{"compound": "Br2 on unpassivated RuAl(110)", "system": "coverage 1.00 per nm², reacted: split into 2 × Br (on Ru), 1 Br-Br bond opened", "method": "vdW-DF2", "shortest bond from adsorbate Br to surface Ru [Å]": 2.69}